* VNb [Cmmm], +2.25% shear strain between [100] and [001]: PBE avg. NN distance rNN 2.642 Å, shortest bond length from V to its first coordination sphere 2.642 Å, d_max from V to its first coordination shell 3.210 Å
* NbZr3N4 [Imma]: PBE volume 11.8 Å³/atom